Formula  Case  Functional  Remark  C 1s CLS relative to gas-phase Zr(NMe2)4 reference (C bonded to 3 H and N, mean over 8 atoms) [eV]
hydroxylated m-HfO<sub>2</sub>(-111) surface with terminal OH, bridging OH and H<sub>2</sub>O coverages of 2.3, 2.3 and 2.3 nm⁻²  C atom (in C8H26N4Zr; bonded to 3 H and N; one of 8 alike) of reacted Zr(NMe2)4 (turned into C8H26N4Zr (with H2 from the slab, on O)), surface coverage 0.76 nm⁻²  HSE06 ΔSCF on r2SCAN+rVV10 geometries  not checked against measurements; other products may be lower  0.27